* trigonal BaFeO6Te [P312]: PET-OMat-S+D3(BJ) (machine-learned potential) atomic volume 15.2 Å³ per atom
* monoclinic O6OsSr2Zn [C2/m]: DFT-PBEsol net spin moment 0.20 μB per atom
* rhombohedral BaGa2GeO6 [R3], R3 order with 33% unlike pairs: TM (remark: doubtful: it includes the strain energy of another functional's geometry) total energy with respect to the R-3 configuration with 67% unlike-atom pairs 82.49 meV per atom
* hexagonal scandium arsenide [P6_3/mmc]: DFT (r2SCAN) bulk modulus K 91 GPa